Simulation summary

At the ωB97M-V//r2SCAN+rVV10 level, tris(cyclopentadienyl)lanthanum adsorbed on amorphous SiO2 with 4.1 OH/nm² (1.45 nm² supercell) (remark: not checked against measurements; one patch of a glass that a learned potential made; the slab has a lower form) shows a molecular E_ads, negative for exothermic adsorption of -1.59 eV.